DFT results

Calculations on Tl3Pr2AcS6 (C2/m) with r2SCAN+rVV10 yield a distance to the next valence band of 1.05 eV.

Calculations on Rb2LaScSe4 (P2/m) with r2SCAN+rVV10 yield a distance to the next valence band of 0.01 eV.